Calculated properties

- tetragonal ZrO2 (P4_2/nmc, No. 137), cleavage fracture on (100) planes, tetragonal structure, cut between atomic planes 1.80 Å apart, mixed Zr–O termination on both sides: r2SCAN (remark: on a k-mesh that may miss the band edges) theoretical band gap at large rigid separation 2.45 eV
- cubic AlP (F-43m, No. 216), under uniaxial tension along [110], all other stress components relaxed: HSE06 on r²SCAN geometries (remark: on a coarse k-mesh that may miss the band edges) band gap at the r2SCAN maximum stress 0.32 eV
- Ge (Fd-3m, No. 227), ordered alloy with indium at a site fraction x = 1/16 on the germanium sublattice, neutral Ge15In supercell, space group F-43m, (111)[11-2] shear, all other stress components relaxed: HSE06 on r²SCAN geometries (remark: on a coarse k-mesh that may miss the band edges) E_g at the highest stress reached in r2SCAN (highest filled to lowest empty state, 0 if the impurity supplies carriers) 0.00 eV
- cubic SiC (F-43m, No. 216), stretched equally in all directions within (100), thickness unconstrained: HSE06 on r²SCAN geometries (remark: on a coarse k-mesh that may miss the band edges) band gap at the r2SCAN maximum stress 0.00 eV
- rhombohedral LiTaO3 (R3c, No. 161), cleavage fracture on (10-11) planes, corrugated cut in the LiNbO3-type structure, halves interpenetrating by 0.60 Å, O the outermost species on both sides: r2SCAN (remark: may depend on the slab's thickness; this cut was chosen for its relaxed work, and a flat one may break fewer bonds; on a k-mesh that may miss the band edges) theoretical band gap at large rigid separation 0.08 eV
- cubic AlAs (F-43m, No. 216), pulled along [111] under a steady isostatic pressure of 8 GPa, otherwise free to deform, stress and strain zeroed after pressurization: r2SCAN (remark: on a k-mesh that may miss the band edges) theoretical band gap at 0% tensile strain 1.66 eV, theoretical band gap at 1% tensile strain 1.62 eV, theoretical band gap at 2.5% tensile strain 1.54 eV, theoretical band gap at 5% tensile strain 1.38 eV, theoretical band gap at 7.5% tensile strain 1.20 eV, theoretical band gap at 10% tensile strain 1.02 eV
- cubic BeTe (F-43m, No. 216), cleavage fracture on (110) planes, cleavage across an interplanar gap of 2.00 Å, exposing Be and Te atoms on each side: r2SCAN (remark: on a k-mesh that may miss the band edges) theoretical band-gap energy at an unrelaxed cleavage opening of 0.15 Å 2.36 eV, theoretical band-gap energy at an unrelaxed cleavage opening of 0.3 Å 2.34 eV, theoretical band-gap energy at an unrelaxed cleavage opening of 0.45 Å 2.31 eV, theoretical band-gap energy at an unrelaxed cleavage opening of 0.6 Å 2.28 eV, theoretical band-gap energy at an unrelaxed cleavage opening of 0.8 Å 2.24 eV, theoretical band-gap energy at an unrelaxed cleavage opening of 1.05 Å 2.22 eV
- GeTe (R3m), polar rhombohedral structure, in biaxial tension in (10-10), equal strains in the plane, free along its normal: HSE06 on r²SCAN geometries (remark: past the first instability in r2SCAN; on a coarse k-mesh that may miss the band edges) band gap at the r2SCAN maximum stress 0.23 eV
- orthorhombic Si2N2O (Cmc2_1, No. 36), cleavage fracture on (010) planes, sinoite-type, c < b < a setting, cleaved across a 1.37 Å interplanar gap, both faces N-terminated: r2SCAN (remark: on a k-mesh that may miss the band edges) theoretical band-gap energy at an unrelaxed cleavage opening of 0.15 Å 5.57 eV, theoretical band-gap energy at an unrelaxed cleavage opening of 0.3 Å 5.43 eV, theoretical band-gap energy at an unrelaxed cleavage opening of 0.45 Å 5.14 eV, theoretical band-gap energy at an unrelaxed cleavage opening of 0.6 Å 4.35 eV, theoretical band-gap energy at an unrelaxed cleavage opening of 0.8 Å 3.33 eV, theoretical band-gap energy at an unrelaxed cleavage opening of 1.05 Å 2.38 eV
- tetragonal SiO2 (P4_2/mnm, No. 136), cleavage fracture on (100) planes, rutile structure, cleaved between atomic layers 0.47 Å apart, both surfaces O-terminated: r2SCAN (remark: on a k-mesh that may miss the band edges) theoretical band-gap energy at an unrelaxed cleavage opening of 0.15 Å 6.35 eV, theoretical band-gap energy at an unrelaxed cleavage opening of 0.3 Å 6.12 eV, theoretical band-gap energy at an unrelaxed cleavage opening of 0.45 Å 5.85 eV, theoretical band-gap energy at an unrelaxed cleavage opening of 0.6 Å 5.57 eV, theoretical band-gap energy at an unrelaxed cleavage opening of 0.8 Å 5.23 eV, theoretical band-gap energy at an unrelaxed cleavage opening of 1.05 Å 4.87 eV
- BN (P63/mmc), layered hexagonal structure, in shear on (0001) along [2-1-10], other stresses relaxed: r²SCAN+rVV10 (remark: on a k-mesh that may miss the band edges) theoretical band-gap energy under 0% shear deformation 4.77 eV, theoretical band-gap energy under 1.4% shear deformation 4.77 eV, theoretical band-gap energy under 3.5% shear deformation 4.74 eV, theoretical band-gap energy under 7% shear deformation 4.68 eV, theoretical band-gap energy under 8.8% shear deformation 4.65 eV, theoretical band-gap energy under 10.5% shear deformation 4.62 eV
- cubic CeO2 (Fm-3m, No. 225), cleavage fracture on (110) planes, C1 (fluorite) structure, split between adjacent atomic planes spaced 1.92 Å, Ce and O in the top layer of each half: r2SCAN (remark: on a k-mesh that may miss the band edges) theoretical band-gap energy at an unrelaxed cleavage opening of 1.05 Å 1.61 eV, theoretical band-gap energy at an unrelaxed cleavage opening of 1.4 Å 1.54 eV, theoretical band-gap energy at an unrelaxed cleavage opening of 1.9 Å 1.49 eV, theoretical band-gap energy at an unrelaxed cleavage opening of 2.6 Å 1.47 eV, theoretical band-gap energy at an unrelaxed cleavage opening of 3.6 Å 1.46 eV